First-principles data

1. FeCo2Ni3 [P4mm]: r2SCAN (remark: doubtful: it includes the strain energy of another functional's geometry) formation energy -0.02 eV/atom
2. Mg2Cu [P6222]: SevenNet-l3i5 (machine-learned potential) formation energy -0.11 eV/atom; vs experiment: Mg2Cu (orthorhombic, Fddd): formation enthalpy = -29.5 kJ/mol (298 K)
3. HgS [P63mc]: PBEsol+SOC (remark: doubtful: it includes the strain energy of another functional's geometry) formation energy -0.19 eV/atom; vs experiment: HgS (phase not stated): formation enthalpy = -13.9 kcal/mol, or -0.301 eV/atom (298 K)
4. SnZnO2 [R3m]: MACE-MPA-0 (machine-learned potential) formation energy -1.25 eV/atom
5. TbNi3Al9 [R32]: PBE formation energy -0.52 eV/atom
6. GaVGe2 [P63mc]: LDA (remark: doubtful: it includes the strain energy of another functional's geometry) formation energy 0.32 eV/atom
7. γ-TiFeH2 [Cmmm]: LDA (remark: doubtful: it includes the strain energy of another functional's geometry) formation energy -0.49 eV/atom
8. ScInN2 [P-1]: PBE formation energy -0.75 eV/atom
9. Na2Co3Au [P63/mmc]: PBE formation energy 0.28 eV/atom
10. Li2NiFeO4 [I-4m2]: PBEsol (remark: doubtful: it includes the strain energy of another functional's geometry) formation energy -1.44 eV/atom
11. InGaTe3 [Cm]: LDA formation energy -0.17 eV/atom
12. Sc2PCl [Fmmm]: rSCAN (remark: doubtful: it includes the strain energy of another functional's geometry) formation energy -1.33 eV/atom
13. B1-MoN [Fm-3m]: BLYP formation energy -0.17 eV/atom; vs experiment: MoN (phase not stated): formation enthalpy = -17 kcal/mol, or -0.369 eV/atom
14. TiCoGa5 [P4/mmm]: PBE formation energy -0.33 eV/atom
15. rock-salt HfC: PBEsol formation energy -1.03 eV/atom; vs experiment: formation enthalpy = -55 kcal/mol (cubic face-centered)
16. Mo2RhPt [P3m1]: MACE-MPA-0 (machine-learned potential) formation energy 0.02 eV/atom
17. Na4LiF5 [I4/mmm]: PBEsol (remark: doubtful: it includes the strain energy of another functional's geometry) formation energy -2.71 eV/atom
18. MoNbS4 [P-6m2]: r2SCAN (remark: doubtful: it includes the strain energy of another functional's geometry) formation energy -1.08 eV/atom
19. HfSnTe4, sheet: r2SCAN (remark: doubtful: it includes the strain energy of another functional's geometry) formation energy -0.52 eV/atom
20. Ga4Se3Te3 [P2/m]: PBE (remark: doubtful: it includes the strain energy of another functional's geometry) formation energy -0.25 eV/atom
21. Cu2HgSnS4 [I-42m]: SevenNet-0 (machine-learned potential) formation energy -0.30 eV/atom
22. Bi2SeTe2 [R-3m]: r2SCAN+D3(BJ) (remark: doubtful: it includes the strain energy of another functional's geometry) formation energy -0.33 eV/atom; vs experiment: formation enthalpy = -0.232 eV/atom
23. Zr4TiN5 [C2/m]: PET-OMat-S (machine-learned potential) formation energy -1.78 eV/atom
24. Mg2GeSiN4 [Pc]: rSCAN (remark: doubtful: it includes the strain energy of another functional's geometry) formation energy -1.09 eV/atom